amorphous indium gallium oxide with an atomic In:Ga ratio of 1:5, O atom (bonded to 3 Ga; 2.80 Å from the defect) at interstitial H (charge -1; as H on metal; nearest metals Ga at 1.5 Å, Ga at 2.7 Å, Ga at 2.9 Å, In at 3.2 Å and Ga at 3.3 Å) by HSE06 on r²SCAN geometries (remark: such values missed their lab check; a learned potential made the glass; usually not the lowest form at this charge; includes a lasting rearrangement of the glass) => nuclear quadrupole coupling constant C_Q of ¹⁷O 6.29 MHz
β-Si<sub>3</sub>N<sub>4</sub>(0001) carrying 6.0 F nm⁻² and 6.0 NH nm⁻², surface F atom (bonded to Al of the adsorbate; accepting an H bond from N; 1.5 Å above the adsorbate-free surface's top heavy atom) beside reacted AlEt3 (split into C4H10AlF (with F from the slab, on F) and C2H5 (on Si)), adsorption density 0.67 nm⁻² by HSE06 ΔSCF on r²SCAN+rVV10 geometries (remark: its lab check passed, but had no case like this; other products may be lower) => F 1s binding energy (referenced to the vacuum level of the adsorbate-free surface, calibrated to one measured line) 689.99 eV
α-cristobalite SiO<sub>2</sub>(101) surface with 4.9 single silanol groups/nm², reaction O-Hf(OiPr)3* → O-HfH(OiPr)2* + Me2C=O (β-hydride elimination; following O-H* + Hf(OiPr)4 → O-Hf(OiPr)3* + iPrOH; the grafted Hf is bonded to one O and one OH of the surface), computational cell spanning 1.63 nm^2 by transition-state theory on r²SCAN+rVV10 (remark: not checked against measurements; the products lie above the transition state) => log₁₀(k/s⁻¹) for barrier crossing at 100 °C -7.5, log₁₀(k/s⁻¹) for barrier crossing at 200 °C -3.1, log₁₀(k/s⁻¹) for barrier crossing at 300 °C -0.3, log₁₀(k/s⁻¹) for barrier crossing at 400 °C 1.8
carbon interstitial (C_i) in the vicinity of the Al<sub>2</sub>O<sub>3</sub>–4H-SiC(0001) interface, 1.7 Å into the 4H-SiC from interface 2, the C face, (000-1), of 4H-SiC against Al2O3, bonded to 2 C at charge +2, bonded to 2 C + 1 Si at charge -2 by HSE06 (remark: one site in one model; shallow levels aren't counted; includes a wider rearrangement of the stack; the defect moves or rebonds away from this site) => stable charge state at the VBM of 4H-SiC 2 e, thermodynamically stable charge state with the Fermi level at the 4H-SiC CBM -2 e
amorphous Ga-Zn oxide (Ga:Zn = 2:1), O atom (bonded to 2 Ga and 2 Zn; 2.90 Å from the defect) at an O vacancy holding one H (charge -1; as H on metal; the missing O was bonded to 2 Ga and 1 Zn; nearest metals Ga at 1.4 Å, Zn at 1.8 Å, Ga at 2.2 Å, Ga at 3.1 Å and Ga at 3.2 Å) by LAK on r²SCAN geometries (remark: such values missed their lab check; a learned potential made the glass; metals trap two of the electrons) => nuclear quadrupole coupling constant C_Q of ¹⁷O -4.47 MHz
Al(CH<sub>3</sub>)Cl<sub>2</sub> adsorbed on Al-terminated D023-ZrAl<sub>3</sub>(110) by optB88-vdW//rev-vdW-DF2 (remark: the same calculation in rev-vdW-DF2 missed its lab check) => E<sub>ad</sub> (negative = bound) -1.92 eV, reaction energy to form it from solid aluminum and gaseous CH<sub>4</sub>, HCl and H<sub>2</sub> -3.70 eV
Ge(100)-(2×1) with every dimer capped by one OH and one H, the OH groups aligned on one side of the row, surface O atom (bonded to H and Ge, and to Hf of the adsorbate; level with the adsorbate-free surface's top heavy atom; one of 2 alike) beside intact adsorbed HfCl4, adsorption density 0.78 nm⁻² by r²SCAN+rVV10 (remark: at best metastable, as a reacted form is lower) => O–H bond length 0.97 angstrom, O–Ge bond length 1.85 angstrom, O(surface)-Hf(adsorbate) bond distance 2.29 angstrom
the aqueous cleavage of the Si-O bond of Si(OH)3-OGa(OH)2(H2O) (a cluster model of a silicate of Ga) by F⁻, 3 further explicit waters, etchant at 1 mol/L, associative path by LC-ωPBE-D3(BJ)/SMD//B3LYP-D4 (remark: this method missed its lab check; includes the metal's uptake of water; the metal may hold too few waters; forms with a further bridge, which can be much lower, were left out) => Gibbs free energy of association of the separated reactants into the reactant complex at 25 °C -8.2 kJ/mol, relative Gibbs energy of the intermediate adduct (25 °C, separated reactants taken as zero) 8.0 kJ/mol
(0001)-oriented 4H-SiC in which every outermost silicon atom carries one hydrogen atom, etch step (*C)3Si• + Br2(g) → (*C)3SiBr + Br(g) (the dangling bond taking Br from Br2), lateral cell size: 0.98 nm² by HSE06-D3(BJ)//r²SCAN+rVV10 with a ωB97M-V cluster correction (remark: not checked against measurements; on the hexagonally stacked one of this polytype's two terraces) => desorption energy E<sub>des</sub> of the volatile product 0.21 eV
the aqueous oxidation of the Si-Si bond of SiH2-SiH2 in the ring SiH2(SiH2)3 (a cluster model of amorphous silicon) by HO2⁻, 3 further explicit waters, etchant at 1 mol/L, an alternative to the lowest path found, multistep oxidation by PBE0-D3(BJ)/SMD//B3LYP-D4 (remark: this method missed its lab check) => ΔG‡(25 °C, largest rise from reactants or any earlier minimum) 32.2 kJ/mol
baddeleyite (zirconium(IV) oxide), complex formed by a Cl-on-O substitution and a Ca-on-Zr substitution (Cl<sub>O</sub>–Ca<sub>Zr</sub>), 0 charge state, spin-1/2, at the O site with 3 Zr neighbors at an average distance of 2.09 Å, near-C1 symmetry by DD-PBE0 on HSE06 geometries (remark: this charge is never the stable one) => summed spin population Σρ(Ca) 0.00 electrons, summed spin population Σρ(Cl) 0.14 electrons, summed spin population Σρ(O) 0.88 electrons, summed spin population Σρ(Zr) -0.02 electrons
perovskite SrZrO3 with 2 Er for Zr and 1 O vacancy in 8 formula units, lowest arrangement found, stress-free, space group Pm, pseudocubic axes a ≤ b ≤ c by PBEsol on r²SCAN+rVV10 geometries (remark: not checked against measurements) => mean Z*<sub>aa</sub>(Sr) 2.50 e, average Born dynamical charge of Sr along b 2.44 e, site-averaged BEC of Sr along c 2.47 e, mean Z*<sub>aa</sub>(Zr) 5.90 e, average Born dynamical charge of Zr along b 5.69 e, site-averaged BEC of Zr along c 5.62 e
SiH<sub>2</sub>CH<sub>3</sub> on EtCp-covered Co/Si-terminated CoSi(100) (1.9 EtCp per nm²), periodic surface cell of 1.56 square nanometres by rev-vdW-DF2 (remark: this method missed its lab check on clean surfaces; the clean surface's cell may differ in width) => weakening of adsorption relative to the clean surface (positive if weaker) 0.00 eV
wurtzite gallium mononitride in P6<sub>3</sub>mc, No. 186, complex formed by an O-on-N substitution and a Li-on-Ga substitution (O<sub>N</sub>–Li<sub>Ga</sub>), charge 0, spin 1/2, about Cs symmetry, nucleus: Li with 2 N at 1.94 Å and 1 O at 2.01 Å, part of the defect, 2.43 Å from the atom with the most spin by PBEsol on HSE06 geometries => a<sub>iso</sub>(⁷Li) -3.77 MHz, ⁷Li dipolar hyperfine coupling T (A∥ = a<sub>iso</sub> + 2T) 1.51 MHz, quadrupole coupling constant χ(⁷Li) -0.28 MHz, site spin magnetisation (Voronoi-cell integration) 0.018 electrons
amorphous In-Ga oxide (In:Ga = 2:1), O atom (bonded to 3 In and 1 Ga at 1.90 to 2.56 Å), defect-free, quenched sample 3 by r²SCAN (remark: such values missed their lab check; a learned potential made the glass) => nuclear quadrupole coupling constant C_Q of ¹⁷O 3.09 MHz, EFG tensor asymmetry 0.52
hexagonal La<sub>2</sub>O<sub>3</sub>(0001) hydroxylated to 10.0 OH groups/nm², Cl atom (in Cl3Ti; bonded to Ti) of the adsorbed product of the step O-H* + TiCl4 → O-TiCl3* + HCl, adsorption density 0.83 nm⁻² by r²SCAN ΔSCF on r²SCAN+rVV10 geometries (remark: not checked against measurements; one of several forms of this termination; the surface is metastable, as it has a lower form; the product may have lower forms; a little less sure, as it converged slowly) => Cl 2p3/2 BE shift (reference: Cl attached to Ti in TiCl<sub>4</sub> vapor) -4.41 eV, final-state effect on the Cl 2p3/2 core-electron binding energy shift from Cl bonded to Ti in gaseous TiCl<sub>4</sub> -0.94 eV